First-principles data

When Mn3(AsO4)2 (space group P2_1/c) is calculated with r²SCAN+U, the elastic modulus c11 is 135 GPa, the elastic modulus c12 is 53.8 GPa, the elastic modulus c13 is 82.5 GPa, the elastic modulus c22 is 142 GPa, the elastic modulus c23 is 39.2 GPa and the elastic modulus c33 is 104 GPa.